Simulation summary

Formula	Symmetry	Case	Method	Remark	Result	experiment
1T-VS2	P-3m1	-	rVV10	-	unit cell dimension a 3.245 Å; length of lattice vector c 5.818 Å	a = 3.29, c = 5.66 Å (octahedral, metal-rich sample)
ScSi₂NbO₈	I-4	neutral interstitial F atom (Fᵢ), supercell of 48 atoms	r²SCAN	-	largest atomic shift in the host crystal 1.030 Å	-
CrRb₂H₅	P4/mmm	neutral H vacancy (VH) (2-fold site), pure-element reservoirs, 32-atom supercell	PBEsol	not the ground state	defect formation energy 0.91 eV	-
Ga₆NP₂As₃	Pm	Zn on the Ga site (ZnGa) (site 6 of 6), sublattice concentration 1/12	HSE06	doubtful: it includes the strain energy of another functional's geometry	substitution energy 1.07 eV	-
Co₂MnTa	Fm-3m	(1 1 0) slab, 6.2 Å slab	r²SCAN+rVV10	-	average DOS within approximately ±0.2 eV of the Fermi level 0.736 states/eV per atom; spin polarization ratio near the Fermi energy -29.57 %; maximum site-projected spin moment 3.883 Bohr magnetons	-
AlAuHf	F-43m	neutral Al-on-Au antisite (AlAu), supercell of 48 atoms	DD-RSH-CAM	doubtful	net spin magnetic moment per cell 2 Bohr magnetons	-
Al₃CuRu	I4mm	Fe on the Ru site (FeRu), sublattice concentration 1/5	PBEsol	-	average DOS within approximately ±0.4 eV of the Fermi level 0.347 states/eV per atom; spin polarization ratio near the Fermi energy 4.16 %; net spin magnetic moment per cell 0.191 Bohr magnetons; maximum site-projected spin moment 0.184 Bohr magnetons	-
GaPd₆W	P4/mmm	-	PET-OMat-S (machine-learned potential)	-	average volume per atom 15.2 Å3/atom	-
Sn₂Co₂CuAg₃	R-3m	neutral Sn vacancy (VSn), pure-element reservoirs, 32-atom supercell	PBEsol	-	defect formation energy 2.35 eV	-
aragonite (calcium carbonate)	-	-	HSE06	-	theoretical smallest direct gap 6.276 eV	-
Al₃IrCa₃Si₂	-	(10-10) surface slab, approximately 12 Å thick, indexed in the ordered unit cell, with Ba on the outermost Ca sites	v2-sregTM	-	theoretical E_gap 0.00 eV	-
Ag₅Se₂S	Imm2	(1 0 0) slab, 4.4 Å slab	PBEsol	doubtful: the cells may differ in a second way, such as a distortion that only some of them made, so their differences needn't come from the stated change	E_surf 0.16 J m-2	-
AuRh₂Hf₂	P4/mbm	(1 0 0) slab, 11.0 Å slab	optB88-vdW	doubtful: it includes the strain energy of another functional's geometry	E_surf 2.00 J m-2	-
Mo₃Ta₅	C2/m	(0 1 0) slab, 8.0 Å slab	HSE06	doubtful: it includes the strain energy of another functional's geometry	E_surf 3.33 J m-2	-
SnGe₃Si₁₀	Cm	-	HSE06	-	theoretical widest band gap in the vicinity of the Fermi level 0.802 eV; theoretical HOMO-LUMO energy gap ΔEHL 0.802 eV	-
CaAuAl	Pnma	neutral Au interstitial, 24-atom cell	HLE17	-	average DOS within approximately ±0.4 eV of the Fermi level 0.456 states/eV per atom	-
Ni₆CoHf₂	-	(001) surface slab, approximately 12 Å thick, indexed in the ordered unit cell, with Pd on the outermost Ni sites	TM	doubtful	work function 4.86 eV	-
β-strontium orthosilicate	P2₁/c	S on the O site (SO) (site 3 of 4), sublattice concentration 1/16	SevenNet-l3i5 (machine-learned potential)	-	substitution energy 3.45 eV	-
Ir₃CoCr₄C₂	Cm	-	SevenNet-l3i5 (machine-learned potential)	-	bulk modulus B0 275 GPa	-
CsHSe	R3m	neutral H interstitial, 36-atom cell	SCAN+rVV10	-	theoretical widest band gap in the vicinity of the Fermi level 2.240 eV; theoretical HOMO-LUMO energy gap ΔEHL 0.751 eV	-
AuPd₂Pt	C2/m	Ag on the Au site (AgAu), sublattice concentration 1/9	r²SCAN+SOC	-	average DOS within approximately ±0.4 eV of the Fermi level 1.137 states/eV per atom	-
osmium tetrachloride	Cmmm	-	r²SCAN+D3(BJ)-ATM	-	maximum site-projected spin moment 1.192 Bohr magnetons	-
Zn₅Rh₂La	Immm	Ag on the Zn site (AgZn) (9-fold site), sublattice concentration 1/20	r²SCAN	-	unit cell dimension a 4.028 Å; b-axis lattice constant 7.520 Å; length of lattice vector c 9.265 Å; mean dopant-site bond length (CN = 9) 2.783 Å; relative change in mean atomic volume 0.786 %	-
GaIn₄NAs₄	I-4	-	PET-OMat-S (machine-learned potential)	-	bulk modulus B0 59 GPa	-
Ga₂Co₂Sr	I4/mmm	(1 0 0) slab, 8.3 Å slab	HISS	-	work function 3.67 eV	-
Al2AsSb	P3m1	(11-20) surface, 4.2 Å film	HSE12	doubtful: it includes the strain energy of another functional's geometry	E_surf 0.53 J m-2	-
Cu₂MgSiS₂Se₂	Fmm2	Ga on the Si site (GaSi), sublattice concentration 1/4	r²SCAN	-	substitution energy -0.03 eV	-
Pb3SSeTe	C2/m	-	HSE06	-	unit cell dimension a 14.57 Å; b-axis lattice constant 4.408 Å; length of lattice vector c 12.42 Å; ρ 7.915 g/cm^3; mean NN distance 3.024 Å; β (conventional cell) 115.2 degrees	-
Pt₄Rh₄W	I4/mmm	(0 0 1) slab, 3.9 Å slab	LDA	-	work function 5.57 eV	-
Ag3SiTe4	I-42m	-	PBEsol	-	bulk modulus B0 52 GPa	-
Sc2HfNbGe2	P-4m2	-	PBEsol	-	average DOS within approximately ±0.4 eV of the Fermi level 0.750 states/eV per atom	-
BaRuSbO6	P312	-	BLYP	-	maximum site-projected spin moment 1.796 Bohr magnetons	-